Computed values

## Ga4PAsSb2 (P1, #1), neutral As-site vacancy, periodic cell with 32 atoms
r2SCAN results
average DOS within approximately ±0.4 eV of the Fermi level: 0.181 states/eV per atom

## hexagonal perovskite RbNiCl3, neutral Ni self-interstitial, periodic cell with 30 atoms
PBE results
largest atomic shift in the host crystal: 1.210 angstrom